Calculated properties

## Fe7Ti3O15(31-1) surface (Cc)
DFT (r2SCAN) results
remark: may be polar
specific surface energy: 1.11 J/m2

## Ag2CdSnTe2Se2 (Fmm2)
r2SCAN+rVV10 results
theoretical density: 5.89 g/cm³
energy relative to the most stable decomposition products: 49 meV atom⁻¹
atomization energy per atom: 2.98 eV per atom
D(E_F): 0.00 per eV per atom

## MgTa2N4 (Cmcm), interstitial S
the study of a defect (r2SCAN, against HSE06's band edges) results
ΔH_f of the defect at E_F = E_VBM + E_g/2 in its most favorable growth limit: 1.19 eV
formation energy of the interstitial with the Fermi level at midgap, referenced to the pure element: -0.32 eV

## Y3Pd4Al7(001) surface (C2/m)
r2SCAN+rVV10 results
work function Φ: 4.14 eV